- rhombohedral BaBiO3 [R-3], under uniaxial strain of -0.8% in the [0001] direction: PET-OMat-S (machine-learned potential) lowest zone-centre optic mode frequency (negative when imaginary) -32.83 cm-1
- MgZn3Se4 [P-43m]: vdW-DF3-opt2 lowest zone-centre optic mode frequency (negative when imaginary) 63.83 cm-1
- Li2InGaSe2Te2 [C2]: GGA-PBEsol lowest zone-centre optic mode frequency (negative when imaginary) 51.15 cm-1
- Ca3Zn2Ga [P4/mmm], -0.5% biaxial strain in the (100) plane: HSE06 hybrid DFT lowest zone-centre optic mode frequency (negative when imaginary) 80.91 cm-1
- tetragonal MgNi2Ga [P4/mmm]: vdW-DF2 lowest zone-centre optic mode frequency (negative when imaginary) 133.3 cm-1
- triclinic C2F6O3 [P-1], at 4.5 gigapascals: HSE06+D3(BJ) lowest zone-centre optic mode frequency (negative when imaginary) 54.44 cm-1
- tetragonal WRu2Ni [P4/mmm], under uniaxial strain of +2% in the [001] direction: GGA-PBEsol lowest zone-centre optic mode frequency (negative when imaginary) 112.9 cm-1
- cubic HfNH [F-43m]: PET-OMAD-S (machine-learned potential) lowest zone-centre optic mode frequency (negative when imaginary) 430.0 cm-1
- monoclinic MnVCo6Si4 [C2/m], in the MnVCo6Ga4 lattice: r2SCAN meta-GGA lowest zone-centre optic mode frequency (negative when imaginary) 138.0 cm-1
- Fr3CsBr4Cl4 [Amm2]: GGA-PBEsol lowest zone-centre optic mode frequency (negative when imaginary) 17.95 cm-1
- tetragonal HfAg2 [P4/nmm], at 2.5 gigapascals: PET-OMat-S (machine-learned potential) lowest zone-centre optic mode frequency (negative when imaginary) 59.21 cm-1
- HgCd4SeTe4 [R3m], +0.75% biaxial strain in the (0001) plane: r2SCAN meta-GGA lowest zone-centre optic mode frequency (negative when imaginary) 18.03 cm-1
- rhombohedral BaSrPtGa [R3m], at 2 gigapascals: r2SCAN meta-GGA lowest zone-centre optic mode frequency (negative when imaginary) 55.63 cm-1
- orthorhombic Ba2WO5 [Pnma], under uniaxial strain of +3% in the [001] direction: GGA-PBEsol lowest zone-centre optic mode frequency (negative when imaginary) 43.31 cm-1, average ε∞ 4.615, static refractive index n(0) averaged over directions 2.148
- trigonal Y2AlGaW2O12 [P-3], in the Sc2AlGaW2O12 lattice: r2SCAN meta-GGA lowest zone-centre optic mode frequency (negative when imaginary) 127.6 cm-1, average ε∞ 4.541, static refractive index n(0) averaged over directions 2.131, birefringence n∥ − n⊥ relative to the optic axis -0.059
- TiRuO3 [R-3]: MACE-MPA-0 (machine-learned potential) (remark: doubtful: it relaxed to a cell whose proportions differ from the given one's by over 8%) lowest zone-centre optic mode frequency (negative when imaginary) 118.0 cm-1
- trigonal MgCd2Zn3Te6 [P3m1]: r2SCAN meta-GGA lowest zone-centre optic mode frequency (negative when imaginary) 20.85 cm-1
- tetragonal Cu2Si [P4/nmm]: PET-OMat-S (machine-learned potential) lowest zone-centre optic mode frequency (negative when imaginary) 92.32 cm-1
- tetragonal InAlSn2 [P4/mmm]: HSE06 hybrid DFT (remark: doubtful: it relaxed to a cell whose proportions differ from the given one's by over 8%) lowest zone-centre optic mode frequency (negative when imaginary) 25.97 cm-1
- tetragonal Fe2PtPd [P4/mmm], biaxially strained by +2.4% in the (001) plane: HSE06 hybrid DFT lowest zone-centre optic mode frequency (negative when imaginary) 118.7 cm-1
- Cs2PuCl6 [P-3m1], +0.8% biaxial strain in the (11-20) plane: r2SCAN meta-GGA (remark: doubtful) lowest zone-centre optic mode frequency (negative when imaginary) -136.1 cm-1
- BaMn2Sb2 [I4/mmm], +2% uniaxial strain along [100]: MACE-MPA-0 (machine-learned potential) (remark: not the ground state) lowest zone-centre optic mode frequency (negative when imaginary) 47.13 cm-1
- tetragonal RuRh3Al4 [P4/mmm], in the RuCo3Al4 lattice: GGA-PBEsol lowest zone-centre optic mode frequency (negative when imaginary) 117.5 cm-1
- orthorhombic ScGe2 [Cmcm]: DFT-LDA lowest zone-centre optic mode frequency (negative when imaginary) 89.70 cm-1
- rhombohedral TlS3Cl [R3m]: GGA-PBEsol lowest zone-centre optic mode frequency (negative when imaginary) -85.23 cm-1, average ε∞ 5.528, static refractive index n(0) averaged over directions 2.351
- orthorhombic InAlN2 [Pmm2]: GGA-PBEsol lowest zone-centre optic mode frequency (negative when imaginary) 80.74 cm-1, direction-averaged lattice contribution to the thermal conductivity at 300 K 61.95 W m-1 K-1, isotopically pure lattice thermal conductivity κ_pure at 300 K, averaged over x, y and z 62.37 W m-1 K-1
- tetragonal Rb2SeF4Br2 [I4/mmm]: vdW-DF3-opt2 lowest zone-centre optic mode frequency (negative when imaginary) -27.57 cm-1
- L12 Mn3Ge, under uniaxial strain of +1.2% in the [001] direction: HSE06 hybrid DFT (remark: doubtful) lowest zone-centre optic mode frequency (negative when imaginary) 148.6 cm-1
- V2AlC MAX phase [P6_3/mmc], -3% strain along [11-20], no Poisson relaxation: r2SCAN meta-GGA lowest zone-centre optic mode frequency (negative when imaginary) 114.8 cm-1
- cubic Ag3Ga [Pm-3m], biaxially strained by -1.6% in the (111) plane: HSE06 hybrid DFT lowest zone-centre optic mode frequency (negative when imaginary) 85.18 cm-1
- trigonal GeS2 [P3_121], biaxially strained by +0.75% in the (0001) plane: r2SCAN meta-GGA lowest zone-centre optic mode frequency (negative when imaginary) 52.84 cm-1
- ZrPtGa [P63/mmc], +0.75% uniaxial strain along [11-20]: PET-MAD-S 1.6 (machine-learned potential) lowest zone-centre optic mode frequency (negative when imaginary) -56.50 cm-1